With LDA, we obtain for YHg2 (P6/mmm) (remark: without LO-TO splitting) a highest phonon wavenumber at q = 0 (without LO–TO splitting) of 142 cm-1.

Calculations on PbMgS2 (R-3m) with PBEsol (remark: without LO-TO splitting) yield a highest phonon wavenumber at q = 0 (without LO–TO splitting) of 260 cm-1.

Calculations on Ga3AlSb4 (Amm2) with PET-OMAD-S (machine-learned potential) (remark: without LO-TO splitting) yield a highest phonon wavenumber at q = 0 (without LO–TO splitting) of 318 cm-1.

With PET-OMAD-S (machine-learned potential), we obtain for VSbO5 (C2/c) (remark: without LO-TO splitting) a highest phonon wavenumber at q = 0 (without LO–TO splitting) of 919 cm-1.

With r²SCAN, we obtain for Ni3AgAu2In6 (R-3) (+4.5% biaxial strain in the (0001) plane) (remark: without LO-TO splitting) a highest phonon wavenumber at q = 0 (without LO–TO splitting) of 241 cm-1.

Calculations on Li2BaHfO4 (I-42m) (on the lattice of Li2BaTiO4) with r²SCAN (remark: without LO-TO splitting) yield a highest phonon wavenumber at q = 0 (without LO–TO splitting) of 706 cm-1.

Calculations on Mn5SSe3Te (R3m) with r²SCAN (remark: not the ground state; without LO-TO splitting) yield a highest phonon wavenumber at q = 0 (without LO–TO splitting) of 306 cm-1.

Calculations on ZrNiCuSi2 (I-4m2) with HISS (remark: without LO-TO splitting) yield a highest phonon wavenumber at q = 0 (without LO–TO splitting) of 519 cm-1.